[r2SCAN] Ta3C (P21/m): density = 15.35 g/cm³, energy above competing phases = 82 meV/atom, cohesive energy = 8.32 eV/atom, states at Fermi level = 0.49 per eV per atom
[r2SCAN+rVV10] Zn2Nb2Te5 (#8): density = 6.55 g/cm³, energy above competing phases = 125 meV/atom, cohesive energy = 3.69 eV/atom
[r2SCAN+rVV10] Sr2TiSiO6 (#225): density = 5.39 g/cm³, energy above competing phases = 58 meV/atom, cohesive energy = 6.43 eV/atom
[r2SCAN] Sr3Y2Sb4 (#1): density = 5.14 g/cm³, energy above competing phases = 67 meV/atom, cohesive energy = 3.90 eV/atom
[r2SCAN] La3Ti4N8 (I4/mmm): density = 5.90 g/cm³, energy above competing phases = -13 meV/atom, cohesive energy = 6.32 eV/atom, states at Fermi level = 0.11 per eV per atom
[r2SCAN+rVV10] ScSbN (P4/nmm): density = 5.31 g/cm³, energy above competing phases = 550 meV/atom, cohesive energy = 4.89 eV/atom, states at Fermi level = 0.56 per eV per atom
[r2SCAN] Y2MgC2 (I4/mmm): density = 4.17 g/cm³, cohesive energy = 5.24 eV/atom, states at Fermi level = 0.412 per eV per atom
[r2SCAN] MgRu (#20): density = 6.54 g/cm³, energy above competing phases = 67 meV/atom, cohesive energy = 4.05 eV/atom, states at Fermi level = 0.53 per eV per atom
[r2SCAN] Ti15Mn8Co8Ga (#160): density = 6.74 g/cm³, energy above competing phases = 49 meV/atom, cohesive energy = 4.54 eV/atom, states at Fermi level = 0.38 per eV per atom
[r2SCAN] LaYGa2O6 (#31): density = 6.72 g/cm³, energy above competing phases = 37 meV/atom, cohesive energy = 6.04 eV/atom
[r2SCAN+rVV10] Y2TaPdS6 (Pnma): density = 5.16 g/cm³, energy above competing phases = 38 meV/atom, cohesive energy = 5.63 eV/atom
[r2SCAN+rVV10] TeSe2 (#164): density = 5.76 g/cm³, energy above competing phases = 12 meV/atom, cohesive energy = 2.64 eV/atom
[r2SCAN] MnGeSi2N5 (#8): density = 4.02 g/cm³, energy above competing phases = 217 meV/atom, cohesive energy = 5.12 eV/atom
[r2SCAN+U] BaNi2HfO6 (C2/m): density = 7.32 g/cm³, energy above competing phases = 54 meV/atom
[r2SCAN+rVV10] HfSnN2 (#160): density = 8.75 g/cm³, energy above competing phases = 300 meV/atom, cohesive energy = 5.78 eV/atom
[r2SCAN+rVV10] In2RuMoSe6 (#1): density = 6.14 g/cm³, energy above competing phases = 67 meV/atom
[r2SCAN+U] Cr2VO5 (#2): density = 5.00 g/cm³, energy above competing phases = 27 meV/atom
[r2SCAN] MgFe2Ir4Al (#123): density = 14.08 g/cm³, cohesive energy = 5.88 eV/atom, states at Fermi level = 0.153 per eV per atom
[r2SCAN] Pb2ReO4 (Pbam): density = 9.76 g/cm³, energy above competing phases = 22 meV/atom, cohesive energy = 4.90 eV/atom
[r2SCAN] Au4MoO4 (#14): density = 11.85 g/cm³, energy above competing phases = 42 meV/atom, cohesive energy = 4.31 eV/atom, states at Fermi level = 0.22 per eV per atom
[r2SCAN+rVV10] B4AsP3 (P-43m): density = 3.62 g/cm³, energy above competing phases = 14 meV/atom, cohesive energy = 5.25 eV/atom
[r2SCAN+rVV10] SiTe4 (#12), treated as non-magnetic: density = 5.40 g/cm³, cohesive energy = 2.94 eV/atom, states at Fermi level = 0.209 per eV per atom
[r2SCAN+rVV10] Sr2ZnI6 (#2): density = 4.52 g/cm³, energy above competing phases = 24 meV/atom, cohesive energy = 3.08 eV/atom
[r2SCAN+U] Cs4Cu4MgCoScF24 (P2/m): density = 4.13 g/cm³, energy above competing phases = 26 meV/atom
[r2SCAN] Hf2ZrWN6 (#25): density = 10.85 g/cm³, cohesive energy = 6.74 eV/atom, states at Fermi level = 0.087 per eV per atom
[r2SCAN+rVV10] Sn2WO7 (#1): density = 7.41 g/cm³, energy above competing phases = 28 meV/atom, cohesive energy = 5.60 eV/atom
[r2SCAN] Lu2B4O9 (P-1): density = 6.66 g/cm³, energy above competing phases = 26 meV/atom, cohesive energy = 6.95 eV/atom
[r2SCAN] CdAs (#61): density = 6.49 g/cm³, energy above competing phases = 11 meV/atom, cohesive energy = 2.13 eV/atom [expt.: density = 6.63 g/cm³ (orthorhombic)]
[r2SCAN] CuGa2Si2N5 (#1): density = 5.27 g/cm³, energy above competing phases = 93 meV/atom, cohesive energy = 5.05 eV/atom
[r2SCAN+rVV10] PtV2Te3 (#12): density = 7.53 g/cm³, energy above competing phases = 86 meV/atom, cohesive energy = 4.40 eV/atom, states at Fermi level = 0.28 per eV per atom
[r2SCAN+U] trivanadium pentoxide (#14): density = 4.31 g/cm³ [expt.: V3O5 (low-temperature phase, P2/c): density = 4.72 g/cm³ (298 K, calculated from X-ray cell)]
[r2SCAN] MoAlCN (#186): density = 6.62 g/cm³, cohesive energy = 5.98 eV/atom